1. tetragonal Sr₈GaHg₇ (I4/mmm, No. 139), close pair: r2SCAN minimum distance between the two gallium atoms 4.006 Å
2. W9Ga2Si16 (P1), far pair: PBE minimum distance between the two gallium atoms 4.215 Å